Calculated properties

Compound  Method  Remark  Result
melt-quenched amorphous Fe66Co23P11  r²SCAN  a learned potential made the glass; some cells are partly ordered  harmonic specific heat at 500 K 0.448 J/g·K; harmonic specific heat at 600 K 0.452 J/g·K
amorphous Ti63Si24La13 oxide  r2SCAN+rVV10  a learned potential made the glass  harmonic specific heat at 500 K 0.732 J/g·K; harmonic specific heat at 600 K 0.764 J/g·K
glassy Ge31Se25Sb23Te21  r2SCAN+rVV10  a learned potential made the glass  harmonic specific heat at 500 K 0.254 J/g·K; harmonic specific heat at 600 K 0.255 J/g·K
glassy SiO2–K2O–Na2O (66.7 mol% SiO2, 20 mol% K2O, 13.3 mol% Na2O)  r2SCAN+rVV10  a learned potential made the glass  harmonic specific heat at 100 K 0.367 J/g·K; harmonic specific heat at 150 K 0.512 J/g·K; harmonic specific heat at 200 K 0.620 J/g·K; harmonic specific heat at 250 K 0.704 J/g·K; harmonic specific heat at 300 K 0.772 J/g·K; harmonic specific heat at 400 K 0.871 J/g·K
glassy B2O3–Al2O3–SiO2 (34.4 mol% B2O3, 25.6 mol% Al2O3, 40 mol% SiO2)  r2SCAN+rVV10  a learned potential made the glass; the cells have voids  harmonic specific heat at 100 K 0.291 J/g·K; harmonic specific heat at 150 K 0.451 J/g·K; harmonic specific heat at 200 K 0.591 J/g·K; harmonic specific heat at 250 K 0.710 J/g·K; harmonic specific heat at 300 K 0.811 J/g·K; harmonic specific heat at 400 K 0.968 J/g·K
glassy ZrO2–Sc2O3–Al2O3–Nb2O5 (79.5 mol% ZrO2, 13.3 mol% Sc2O3, 3.6 mol% Al2O3, 3.6 mol% Nb2O5)  r2SCAN+rVV10  a learned potential made the glass  harmonic specific heat at 500 K 0.598 J/g·K; harmonic specific heat at 600 K 0.618 J/g·K
melt-quenched amorphous Ni82La12P6  r²SCAN  a learned potential made the glass  harmonic specific heat at 100 K 0.228 J/g·K; harmonic specific heat at 150 K 0.290 J/g·K; harmonic specific heat at 200 K 0.321 J/g·K; harmonic specific heat at 250 K 0.338 J/g·K; harmonic specific heat at 300 K 0.348 J/g·K; harmonic specific heat at 400 K 0.359 J/g·K
glassy Te61Se15Sb14Si10  r2SCAN+rVV10  a learned potential made the glass  harmonic specific heat at 100 K 0.177 J/g·K; harmonic specific heat at 150 K 0.198 J/g·K; harmonic specific heat at 200 K 0.208 J/g·K; harmonic specific heat at 250 K 0.214 J/g·K; harmonic specific heat at 300 K 0.218 J/g·K; harmonic specific heat at 400 K 0.222 J/g·K